Q: What does HSE06 ΔSCF give for an O atom (bonded to 2 Si at 1.62 to 1.64 Å with an angle of 145°; 4.3 Å from the defect's centre; 0.9 Å into the amorphous SiO2 from the interface) at an O vacancy (charge 0; 0.9 Å into the Si from the interface) in a stack of model structure 2 for the SiO2-on-Si(001) system (remark: atoms' shifts narrowly missed their lab check; one small model of the interface)?
A: The O 1s CLS vs. the same atom with the defect absent is 0.03 eV.

Q: What does LAK ΔSCF on r²SCAN geometries give for an O atom (neighbours Ga at 1.84 Å (which has 3 O), Zn at 1.95 Å (5 O), Zn at 1.98 Å (5 O); 2.53 Å from the defect) at an O vacancy (charge 0; the missing O was bonded to 1 In, 1 Ga and 2 Zn; nearest metals Ga at 1.5 Å, Zn at 1.7 Å, In at 2.3 Å, Zn at 2.6 Å and Zn at 3.3 Å) in amorphous form of InGaZnO4 (remark: not checked against measurements; a learned potential made the glass)?
A: The O 1s core-level shift (CLS) from the mean O binding energy in the pristine film is -1.04 eV.

Task: estimate the RPBE ΔSCF on r²SCAN+rVV10 geometries result for an O atom (in OH; bonded to H, and to 2 Ir of the surface; donating an H bond to O) of reacted H2O2 (split into 2 × OH (on Ir)) on Ir(111)-(2×2) with 0.25 ML of O in fcc sites (surface coverage 0.98 nm⁻²) (remark: not checked against measurements; other products may be lower).
Answer: O 1s XPS chemical shift with respect to O bonded to H and O in H2O2 gas, with the work function of the surface before adsorption added -5.15 eV

Task: estimate the r²SCAN ΔSCF on HSE06 geometries result for an O atom (bonded to 1 Si at 1.64 Å and 2 Hf at 2.09 to 2.31 Å; 1.0 Å into the amorphous HfSiO4 from the interface) in a stack of HfSiO4 on Si(001) (remark: atoms' shifts narrowly missed their lab check; one small model of the interface).
Answer: O 1s XPS peak shift towards higher binding energy from the average position inside the amorphous HfSiO4 -0.14 eV

Q: What does HSE06 ΔSCF on r²SCAN+rVV10 geometries give for an O atom (in C5H3F6O2; bonded to H and C; donating an H bond to O) of reacted hexafluoroacetylacetone (enol) (turned into C5H3F6O2 (with H from the slab, on Si)) on Si(100)-(2×1), with one H on each dimer atom (coverage 0.85 per nm²) (remark: not checked against measurements; other products may be lower)?
A: The core-level O 1s binding-energy shift (relative to O bonded to H and C in gaseous Hhfac) is -2.33 eV.

Q: What does PBEsol ΔSCF on r²SCAN+rVV10 geometries give for an O atom (in O2; bonded to O, and to Si of the surface) of reacted O3 (split into CH3O (with CH3 from the slab, with no bond to the surface) and O2 (on C and Si)) on amorphous SiO2 with a surface Si-CH3 density of 4.1 nm⁻² (surface coverage 0.69 nm⁻²) (remark: not checked against measurements; one small patch, and a learned potential made the glass; other products may be lower)?
A: The O 1s BE shift (reference: O attached to O in O3 vapor) is -3.68 eV.

Task: estimate the HSE06 ΔSCF on r²SCAN geometries result for an O atom (of a hydroxyl; neighbours Zn at 2.06 Å (which has 4 O), In at 2.24 Å (6 O), In at 2.30 Å (6 O); H at 0.972 Å; 0.97 Å from the defect) at interstitial H (charge -1; as a hydroxyl; nearest metals Zn at 2.5 Å, In at 2.6 Å, In at 2.7 Å, In at 3.4 Å and In at 3.6 Å) in amorphous InGaZnO_x (In/Ga/Zn molar ratio 10/1/1) (remark: a learned potential made the glass; it may ionize in a larger cell; metals trap two of the electrons, and in HSE06 such forms are almost never as stable as charge +1; includes a lasting rearrangement of the glass; without the cell's charged background, about 0.2 eV higher per unit of positive charge).
Answer: O 1s core-level shift (CLS) from the mean O binding energy in the pristine film 2.18 eV

Q: What does r²SCAN ΔSCF give for a pair made of a vacant C site and O on the C site in 4H-SiC (P63mc) (4H polytype, charge +2, on the C site with 4 Si at 1.89 Å and the C site with 4 Si at 1.88 to 1.90 Å, atom: O with 3 Si at 1.83 to 1.86 Å, part of the defect) (remark: such values missed their lab check)?
A: The O 1s BE shift referenced to the oxygen-on-carbon defect with charge +2 is -0.43 eV, the O 1s initial-state CLS vs. O_C (q = +2) is -0.86 eV and the final-state contribution to the O 1s core-level shift relative to O on the C site in charge state +2 is 0.43 eV.

Task: estimate the LAK ΔSCF on r²SCAN geometries result for an O atom (neighbours Ga at 1.87 Å (which has 4 O), Ga at 1.92 Å (3 O), In at 2.09 Å (5 O); 2.3 Å from the defect) at an O vacancy (charge 0; the missing O was bonded to 1 In, 1 Ga and 1 Zn; nearest metals Ga at 1.4 Å, Zn at 1.6 Å, In at 2.4 Å, Ga at 3.1 Å and In at 3.4 Å) in amorphous InGaZnO_x (In/Ga/Zn molar ratio 1/3/2) (remark: not checked against measurements; a learned potential made the glass).
Answer: O 1s core-level shift (CLS) from the mean O binding energy in the pristine film -0.14 eV

Task: estimate the HSE06 ΔSCF result for an O atom (bonded to 2 Si at 1.54 to 1.66 Å with an angle of 160°; 2.4 Å from the defect's centre; 2.8 Å into the amorphous SiO2 from the interface) at an O vacancy (charge +2; 0.4 Å into the amorphous SiO2 from the interface) in a stack of model 2 of an amorphous SiO2 film on amorphous InGaZnO4 (remark: atoms' shifts narrowly missed their lab check; one small model of the interface; includes a wider rearrangement of the stack).
Answer: O 1s CLS vs. the same atom with the defect absent 1.99 eV

Task: estimate the LAK ΔSCF on r²SCAN geometries result for an O atom (neighbours Zn at 1.92 Å (which has 4 O), Zn at 1.97 Å (4 O), Zn at 2.03 Å (4 O), In at 2.22 Å (6 O); 2.7 Å from the defect) at an O vacancy holding two H (charge 0; as two H on metals; the missing O was bonded to 2 In and 2 Zn; nearest metals In at 2.1 Å, Zn at 2.2 Å, Zn at 2.3 Å, In at 2.3 Å and Zn at 3.3 Å) in amorphous InZnO_x (In/Zn = 2/1) (remark: not checked against measurements; a learned potential made the glass).
Answer: O 1s core-level shift (CLS) from the mean O binding energy in the pristine film -0.28 eV

Q: What does r²SCAN ΔSCF give for an O atom (neighbours Zn at 1.90 Å (which has 4 O), Zn at 1.93 Å (4 O), In at 2.04 Å (4 O); 2.77 Å from the defect) at an O vacancy holding two H (charge 0; as two H on metals; the missing O was bonded to 3 In; nearest metals In at 2.0 Å, In at 2.3 Å, In at 2.8 Å, Zn at 3.5 Å and Zn at 3.6 Å) in amorphous InZnO_x (In/Zn = 1/5) (remark: not checked against measurements; a learned potential made the glass)?
A: The O 1s core-level shift (CLS) from the mean O binding energy in the pristine film is -0.28 eV.

Task: estimate the r²SCAN ΔSCF result for an O atom (bonded to 1 Al at 2.00 Å, 2 W at 2.12 to 2.33 Å and 1 Hf at 2.28 Å; bonded to the added Al; 1.8 Å into the monoclinic HfO2(010) from the electrode's outer plane) at Al on Hf's site (3.0 Å into the monoclinic HfO2(010) from the electrode's outer plane) in a stack of metal-insulator-metal stack (monoclinic HfO2(010), W(110) electrodes, O excess of 5.6 atoms/nm²) (remark: atoms' shifts narrowly missed their lab check; one small model of the interface).
Answer: O 1s CLS vs. the same atom with the defect absent -0.43 eV

Task: estimate the RPBE ΔSCF on r²SCAN+rVV10 geometries result for an O atom (in O3Ru; bonded to Ru, and to Si of the surface) of reacted RuO4 (split into O3Ru (on Ni and Si) and O (on Si)) on clean (010)-oriented NiSi surface (Pnma convention, b shorter than a and c) (surface coverage 0.89 nm⁻²) (remark: not checked against measurements; the thin slab distorts; the surface is metastable, as it has a lower form; other products may be lower).
Answer: BE(O 1s) + Φ(adsorbate-free surface) − BE(O 1s, O bonded to Ru in RuO4 gas) -5.44 eV

Task: estimate the HSE06 ΔSCF on r²SCAN geometries result for P on the Al site in α-Al2O3 (charge 0, atom: O with 1 P at 1.73 Å and 3 Al at 1.88 to 2.18 Å, 1.7 Å from the defect) (remark: such values missed their lab check).
Answer: change in oxygen 1s binding energy from its perfect-crystal value 0.66 eV

Q: What does LAK ΔSCF on r²SCAN geometries give for an O atom (bonded to 1 Si at 1.62 Å and 2 Pt at 2.15 to 2.23 Å; 1.7 Å into the amorphous SiO2 from the electrode's outer plane) in a stack of amorphous SiO2 MIM capacitor with Pt(111) electrodes (remark: atoms' shifts narrowly missed their lab check; one small model of the interface; the stack has a lower, rebuilt form; the shift's zero is unsure by a few tenths of an eV)?
A: The O 1s XPS chemical shift referenced to the average binding energy of amorphous SiO2 sites 3 to 5.5 Å from the metal is -2.39 eV.

Task: estimate the r²SCAN ΔSCF on r²SCAN+rVV10 geometries result for an O atom (bonded to C, and to 2 Mo of the surface; one of 2 alike) of intact adsorbed tricarbonyl(1,3-cyclohexadiene)ruthenium on uncovered (110) face of molybdenum (surface coverage 0.89 nm⁻²) (remark: not checked against measurements).
Answer: core-level O 1s binding-energy shift (relative to O bonded to C in gaseous Ru(chd)(CO)3, after adding the adsorbate-free surface's work function) -3.21 eV, initial-state part of the O 1s shift (relative to O bonded to C in gaseous Ru(chd)(CO)3, after adding the adsorbate-free surface's work function) -0.18 eV and final-state (screening) part of the O 1s shift (relative to O bonded to C in gaseous Ru(chd)(CO)3, after adding the adsorbate-free surface's work function) -3.03 eV

Task: estimate the HSE06 ΔSCF on r²SCAN geometries result for an O atom (of a hydroxyl; neighbours Zn at 2.02 Å (which has 4 O), In at 2.25 Å (5 O), In at 2.40 Å (5 O); H at 0.992 Å; 0.99 Å from the defect) at interstitial H (charge +1; as a hydroxyl; nearest metals Zn at 2.5 Å, In at 2.6 Å, Ga at 2.6 Å, In at 2.7 Å and In at 3.0 Å) in amorphous In-Ga-Zn oxide (In:Ga:Zn = 4:1:1) (remark: a learned potential made the glass; without the cell's charged background, about 0.2 eV higher per unit of positive charge).
Answer: O 1s core-level shift (CLS) from the mean O binding energy in the pristine film 1.48 eV

Task: estimate the HSE06 ΔSCF on r²SCAN geometries result for Ru on Zr's site in monoclinic ZrO2 (P21/c) (charge -2, atom: O with 3 Zr at 2.12 to 2.24 Å and 1 Ru at 2.34 Å, 2.3 Å from the defect) (remark: such values missed their lab check).
Answer: ΔEB(O 1s) relative to the same site in the perfect lattice -0.88 eV and O 1s XPS chemical shift vs. the mean of all oxygen sites in the defect-free crystal -0.63 eV

Q: What does r²SCAN ΔSCF give for an O atom (bonded to 3 Al at 1.76 to 1.92 Å; 4.1 Å into the amorphous Al2O3 from the electrode's outer plane) in a stack of amorphous Al2O3 layer between (001)-oriented TiN electrodes (remark: atoms' shifts narrowly missed their lab check; one small model of the interface; the stack has a lower, rebuilt form; the shift's zero is unsure by a few tenths of an eV)?
A: The O 1s XPS chemical shift referenced to the average binding energy of amorphous Al2O3 sites 3 to 5.5 Å from the metal is -0.48 eV.

Q: What does HSE06 ΔSCF on r²SCAN geometries give for a pair made of a H interstitial and O on the P site in zincblende InP (charge +2, atom: O with 1 H at 0.98 Å and 2 In at 2.29 Å, part of the defect) (remark: such values missed their lab check; one k-point can split like atoms by about 0.3 eV)?
A: The O 1s BE shift referenced to the oxygen-on-phosphorus defect with charge +1 is 1.44 eV.

Q: What does PBEsol ΔSCF on HSE06 geometries give for an O atom (bonded to 1 Si at 1.66 Å and 2 Hf at 2.18 to 2.26 Å; 2.1 Å from the defect's centre; 0.1 Å into the amorphous SiO2 from the interface) at an O vacancy (charge +2; 0.5 Å into the monoclinic HfO2 from the interface) in a stack of (001)-oriented monoclinic HfO2 on amorphous SiO2 (remark: atoms' shifts narrowly missed their lab check; one small model of the interface; atoms move off their sites; includes this model's interface dipole)?
A: The ΔBE of O 1s (reference: mean line inside monoclinic HfO2, defect absent) is 1.75 eV, the O 1s ΔBE, initial-state part (ref. mean line inside defect-free m-HfO2) is 1.12 eV and the O 1s ΔBE, final-state part (ref. mean line inside defect-free m-HfO2) is 0.63 eV.

Q: What does PBEsol ΔSCF on r²SCAN+rVV10 geometries give for an O atom (in CHO2; bonded to H and C) of reacted HCOOH (split into CHO2 (on Al and Ru) and H (on Ru)) on clean RuAl(110) surface (surface coverage 1.00 nm⁻²) (remark: not checked against measurements; other products may be lower)?
A: The O 1s BE shift (adsorbate-free surface WF added, ref. O bound to H and C in HCOOH gas) is -3.17 eV.

Q: What does HSE06 ΔSCF on r²SCAN+rVV10 geometries give for an O atom (bonded to 2 H, and to Hf of the surface; donating an H bond to O) of intact adsorbed H2O on non-crystalline HfO2 carrying 6.7 OH per nm² of surface (surface coverage 0.84 nm⁻²) (remark: not checked against measurements; one small patch, and a learned potential made the glass)?
A: The ΔEB(O 1s) relative to O bound to 2 H in H2O(g) is -2.01 eV.

Q: What does HSE06 ΔSCF on r²SCAN+rVV10 geometries give for an O atom (in C2H4O; bonded to C, and to Si of the surface) of reacted MeCHO (turned into C2H6NO (with NH2 from the slab, on Si)) on amorphous Si2N2O with 1.7 NH2, 3.4 OH and 3.4 NH per nm² (surface coverage 0.85 nm⁻²) (remark: not checked against measurements; one small patch, and a learned potential made the glass; the surface is metastable, as it has a lower form; other products may be lower)?
A: The core-level O 1s binding-energy shift (relative to O bonded to C in gaseous MeCHO) is -1.28 eV.

Task: estimate the HSE06 ΔSCF on r²SCAN geometries result for an O atom (neighbours In at 2.01 Å (which has 4 O), In at 2.09 Å (5 O), In at 2.12 Å (5 O)) in amorphous InGaZnO_x (In/Ga/Zn molar ratio 2/1/1) (defect-free quenched configuration #1) (remark: not checked against measurements; a learned potential made the glass).
Answer: O 1s core-level shift (CLS) from the mean O binding energy in the pristine film -0.09 eV

Q: What does HSE06 ΔSCF give for an O atom (bonded to 2 Si at 1.61 Å with an angle of 157°; 3.5 Å from the defect's centre; 2.2 Å into the amorphous SiO2 from the interface) at a Si dangling bond (backed by three Si) with As in place of the Si (charge 0; 0.6 Å into the Si0.75Ge0.25 from the interface) in a stack of SiO2/strained-Si0.75Ge0.25(001) (in-plane lattice constant of Si) (remark: atoms' shifts narrowly missed their lab check; one small model of the interface; the alloy is an ordered stand-in)?
A: The ΔEB(O 1s) referenced to the average line position inside the a-SiO2 layer without the defect is -0.14 eV.

Q: What does r²SCAN ΔSCF on r²SCAN+rVV10 geometries give for an O atom (bonded to Si and Ti of the surface; one of 2 alike) of reacted O3 (split into 3 × O (on Si and Ti)) on clean C54-TiSi2(001) (surface coverage 0.64 nm⁻²) (remark: not checked against measurements; the thin slab distorts; the surface is metastable, as it has a lower form; other products may be lower)?
A: The O 1s binding energy shift relative to O bonded to O in gas-phase O3, after adding the work function of the adsorbate-free surface is -7.77 eV, the O 1s BE shift due to initial-state effects (reference: O attached to one O in an isolated O3 molecule, after addition of the work function of the surface without adsorbate) is -3.97 eV and the ΔBE_final-state(O 1s) relative to O bonded to O in O3(g) after adding Φ of the adsorbate-free surface is -3.80 eV.

Q: What does HSE06 ΔSCF on r²SCAN geometries give for an O atom (neighbours Ga at 1.83 Å (which has 4 O), Ga at 1.85 Å (4 O), Ga at 2.05 Å (6 O)) in amorphous In-Ga-Zn oxide (In:Ga:Zn = 1:3:6) (defect-free, quenched sample 3) (remark: not checked against measurements; a learned potential made the glass)?
A: The O 1s core-level shift (CLS) from the mean O binding energy in the pristine film is 0.46 eV.

Task: estimate the LAK ΔSCF on r²SCAN geometries result for an O atom (neighbours Ga at 1.82 Å (which has 4 O), Zn at 2.01 Å (4 O), In at 2.08 Å (4 O); 2.77 Å from the defect) at an O vacancy (charge +2; the missing O was bonded to 1 Ga and 3 Zn; nearest metals Ga at 2.1 Å, Zn at 2.2 Å, Zn at 2.3 Å, Zn at 2.7 Å and Zn at 3.2 Å) in amorphous InGaZnO_x (In/Ga/Zn molar ratio 2/1/2) (remark: not checked against measurements; a learned potential made the glass; includes a lasting rearrangement of the glass; without the cell's charged background, about 0.2 eV higher per unit of positive charge).
Answer: O 1s core-level shift (CLS) from the mean O binding energy in the pristine film 0.57 eV

Task: estimate the HSE06 ΔSCF result for an O atom (bonded to 3 In at 2.05 to 2.12 Å; 4.1 Å into the amorphous In2O3 from the interface) in a stack of bilayer of a-HfO2 on top of a-In2O3 (remark: atoms' shifts narrowly missed their lab check; one small model of the interface).
Answer: O 1s XPS peak shift towards higher binding energy from the average position inside the amorphous In2O3 -0.83 eV

Task: estimate the HSE06 ΔSCF on r²SCAN geometries result for an O atom (neighbours In at 2.13 Å (which has 4 O), In at 2.25 Å (5 O), In at 2.27 Å (5 O), In at 2.39 Å (6 O), In at 2.63 Å (4 O); 3.08 Å from the defect) at an O vacancy holding one H (charge -1; as H on metal; the missing O was bonded to 2 In and 1 Zn; nearest metals In at 2.0 Å, Zn at 2.3 Å, In at 2.5 Å, Ga at 2.8 Å and Ga at 3.4 Å) in amorphous In-Ga-Zn oxide (In:Ga:Zn = 3:2:1) (remark: not checked against measurements; a learned potential made the glass; it may ionize in a larger cell; metals trap two of the electrons, and in HSE06 such forms are almost never as stable as charge +1; without the cell's charged background, about 0.2 eV higher per unit of positive charge).
Answer: O 1s core-level shift (CLS) from the mean O binding energy in the pristine film -0.63 eV